Calculated properties

1. ordered Sr₀.₇₅Ca₀.₂₅Zn [P4/mmm, No. 123], W_Ca, substitution level 1/4: BEEF-vdW near-Fermi-level density of states (DOS, window half-width ≈ 0.4 eV) 0.742 states/eV per atom
2. ordered Ba₀.₂₅Ca₀.₇₅Al₂ [Cm, No. 8], neutral Caᵢ, supercell size: 36 atoms: HISS near-Fermi-level density of states (DOS, window half-width ≈ 0.4 eV) 0.393 states/eV per atom